MgO (space group #225), complex of Sc replacing Mg and a Mg monovacancy (ScMg–VMg), charge +2, spin 3/2, about C2v symmetry, nucleus: Sc with 6 O at 2.05 to 2.17 Å, part of the defect, 3.57 Å from the atom with the most spin by HSE06 (remark: transition-metal guests' couplings missed their lab check) -> a_iso(⁴⁵Sc) -0.18 MHz, anisotropic hyperfine constant b of ⁴⁵Sc (A∥ = a + 2b) 0.16 MHz
hydroxylated bixbyite-phase Y₂O₃(111) with 3.1 × 10¹⁴ bridging OH per cm², band of the rock of CH3 bonded to Si (mixed with the antisymmetric Si-C stretch of CH3 bonded to Si; the 2nd highest in wavenumber of 3 such; 2 modes per cell) at the reacting site after the step O-H* + SiMe3(NMe2) → O-SiMe3* + HNMe2, cell area 1.9 nm² by r2SCAN+rVV10 (remark: not checked against measurements; the product may have lower forms) -> infrared band strength per cell for out-of-plane polarisation 6.9 km/mol
ligand redistribution IrCl₃(g) + AlI₃(g) → IrCl₂I(g) + AlClI₂(g) by r2SCAN-D4//ωB97X-D3(BJ) (remark: not checked against measurements; strong spin-orbit coupling is left out) -> molar reaction enthalpy ΔrH at T = 298 K -63.4 kJ/mol
wurtzite GaN, Al at an interstitial site (Alᵢ), q = +1, without phonon-carrier scattering, orientational average by HSE06 (partly with r2SCAN force constants) + T-matrix and Boltzmann transport (remark: the same calculation in r2SCAN missed its lab check on dopants that give free carriers; the defect's scattering is probably a little low; rough, as an atom is too loosely held to be harmonic) -> number density of defects degrading the 300 K lattice thermal conductivity by 10% 3e+18 per cm³, number density of defects degrading the 300 K lattice thermal conductivity by 50% 4.7e+19 per cm³
2H-WSe₂, complex of a W monovacancy and H at an interstitial site (V_W–Hᵢ), 2H polytype, at the measured lattice, charge -2, Cs but nearly C2v symmetry, local vibrational mode: the 2nd highest of 3, an asymmetric W-H-W stretch by HSE06 -> vibrational frequency in the harmonic approximation 1168 cm^-1
ZrHfO₄ (space group #7), complex of La replacing Hf and Si replacing Hf (LaHf–SiHf), polar orthorhombic phase, Hf and Zr in alternate (001) planes, charge 0, spin 1/2, about C1 symmetry, nucleus: La with 8 O at 2.32 to 2.91 Å, part of the defect, 4.56 Å from the atom with the most spin by HSE06 (remark: a lower, rearranged state exists; the isotropic part lacks core polarization) -> A_iso(¹³⁹La) 28.5 MHz, lanthanum-139 axial hyperfine parameter b (with A∥ = a + 2b) 8.81 MHz
Ti₃₆Al₅₄N₁₀ with an amorphous structure, melt-and-quench method by PBEsol (remark: a learned potential made the glass) -> N-to-closest-N separation (typ.) 2.87 Å, typical nearest-neighbor distance dNN from N sites to Ti atoms 2.00 Å, typical nearest-neighbor distance dNN from N sites to Al atoms 2.06 Å, Ti-to-closest-Ti separation (typ.) 2.78 Å, typical nearest-neighbor distance dNN from Ti sites to Al atoms 2.68 Å, Al-to-closest-Al separation (typ.) 2.62 Å
single silicon vacancy near the boundary between SiO₂ and (001) Si₀.₅Ge₀.₅ epitaxially strained to Si, in the Si₀.₅Ge₀.₅, 2.2 Å away from interface 1, site bonded to 2 germanium and 2 silicon atoms by TASK (remark: one site in one model; not converged with the cell's size; the same calculation in HSE06 missed its lab check) -> E(0/-1) − EV, with EV of Si₀.₅Ge₀.₅ 0.16 eV
amorphous mixed oxide of indium, gallium and zinc in the atomic proportions 1:3:6, O atom (of a hydroxyl; neighbours Zn at 1.94 Å (which has 4 O), Zn at 1.99 Å (5 O), Zn at 2.07 Å (5 O); H at 0.991 Å; 0.99 Å from the defect) at interstitial H (charge +1; as a hydroxyl; nearest metals Zn at 2.3 Å, Zn at 2.4 Å, Zn at 2.5 Å, Ga at 2.8 Å and Zn at 2.8 Å) by r2SCAN (remark: not checked against measurements; a learned potential made the glass; without the cell's charged background, about 0.2 eV higher per unit of positive charge; with the core hole its sign may differ) -> O 1s binding energy shift without final-state effects, relative to the O average in the defect-free film 0.97 eV, initial-state oxygen 1s core-electron binding energy minus that of the same atom without the defect 1.81 eV
TiN(111) with a full layer of O where the next N would be and H on 1/3 of those O, band of the symmetric Ti-O stretch of O bonded to three Ti (the lower in wavenumber of 2 such; 7 modes per cell), cell area 0.9 nm² by rev-vdW-DF2 (remark: such values missed their lab check in r2SCAN+rVV10; an idealized termination) -> harmonic band position averaged over modes with intensities as weights 527 cm^-1
H/Si₀.₅Ge₀.₅(100)-(2×1) (1 H per dimer atom) + HCl (3.3 nm⁻²), recoil ejection of GeHSiCl3 from the surface, 9.963 eV recoil along the outward surface normal applied to GeHSiCl₃ as a unit, 1 Ge-Ge and 1 Ge-Si surface bonds, Ge 3.46 Å beneath the topmost atom, 1.22 nm² supercell, T = 0 K, single MD trajectory by r2SCAN molecular dynamics -> peak restoring force on the GeHSiCl₃ group 3.14 eV/Å, GeHSiCl₃ displacement along the outward normal at peak force 1.16 Å, ejection angle from the surface normal as the GeHCl₃Si clears the surface 4 degrees, tangential translational energy of the GeHCl₃Si fragment as it breaks free of the surface 0.01 eV, internal (rotational + vibrational) kinetic energy of the ejected GeHCl₃Si as it comes clear 0.16 eV, kinetic energy in the slab upon escape of the GeHCl₃Si species 0.69 eV
c-BN, complex of Be replacing B and Mg replacing B (BeB–MgB), ground-state configuration in each charge state by HSE06 (remark: the pair may not be bound; not checked against measurements) -> lowest eigenvalue of the elastic dipole tensor in charge state -2, with the Fermi level at the VBM (positive for lattice expansion) 29.6 eV, intermediate principal value of the force dipole tensor (elastic dipole, positive for dilation of the crystal) in the -2 charge state, EF at the valence band top 34.5 eV, largest principal value of the elastic dipole tensor in charge state -2 with the Fermi level at the VBM (positive for lattice expansion) 36.1 eV
Al(C₂H₅)₃(ads) → Al(C₂H₅)₂(ads) + C₂H₅(ads) on CoAl(110) (Al/Co termination, Al precoverage 14.3 nm⁻²), surface cell area 0.91 nm² by harmonic transition-state theory on optB88-vdW//rev-vdW-DF2 (remark: the same calculation in rev-vdW-DF2 missed its lab check on clean surfaces' barriers; an adsorbed state may be short-lived; it may split as it lands; the saddle has no imaginary mode on a rigid slab; may be too fast, as any rise to the separated fragments isn't counted) -> base-10 logarithm of the forward reaction rate constant in s⁻¹ at 200 °C 12.7, base-10 logarithm of the forward reaction rate constant in s⁻¹ at 300 °C 12.7, base-10 logarithm of the forward reaction rate constant in s⁻¹ at 400 °C 12.7
Pt at the Ru(0001)/β-Si₃N₄(0001) coincidence interface, on the most loosely packed Ru site, 1.58 nm²/solute, 25:3 matched surface cells, rotated 30°, Si₃N₄ strained by 2.6%/2.6% by r2SCAN (remark: not checked against measurements; an idealized interface, with no sites tried inside the Si3N4) -> ΔE_seg (bulk Ru substitutional reference, negative = exothermic segregation) -0.43 eV
Ti (space group #194), free-standing 0.78 nm diameter [10-10] nanowire, periodic cell containing 14 atoms by RPBE on rescaled r2SCAN geometries (remark: not checked against measurements; partly reconstructed from the ideal cut) -> energy per atom relative to the bulk crystal at 0 K 0.985 eV/atom, excess energy per unit nominal surface area at 0 K 1.74 J/m^2
the reaction SiH3N(CH3)2* → SiH2N(CH3)2* + H* on Co/Si-terminated CoSi(100) precovered with 0.6 iPr-dad per nm², 1.56 nm² cell, iPr-dad: 1,4-diisopropyl-1,4-diazabutadiene by optB88-vdW//rev-vdW-DF2 (remark: the same calculation in rev-vdW-DF2 missed its lab check on clean surfaces' barriers; the clean surface's cell may differ in width; the top lies below the separated reactants or products) -> ΔEa,app (covered − clean), with gas-phase reference states -0.13 eV